{"formula": "NOZr₆", "sg": "R32, rhombohedral", "xc": "DFT (r2SCAN)", "intrinsic resistivity at 300 K [uOhm cm]": 150.0}
{"formula": "Ag₂Cr₂MnS₆", "sg": "C2/m, monoclinic", "case": "T/K = 300", "xc": "DFT (r2SCAN)", "frequency at which the normalised accumulated lattice thermal conductivity for 100 nm crystallites reaches 50% [1/cm]": 108, "frequency at which the normalised accumulated lattice thermal conductivity for 100 nm crystallites reaches 90% [1/cm]": 197}